DFT results

Q: What does DFT-r2SCAN give for Ti2Ge (space group P63/mmc)?
A: The lowest optical phonon at the zone centre (negative if imaginary) is 129.9 cm⁻¹.

Task: estimate the DFT (LDA) result for B2PSb (space group R3m) (+1.5% uniaxial strain along [0001], other dimensions held).
Answer: calculated band gap 0.25 eV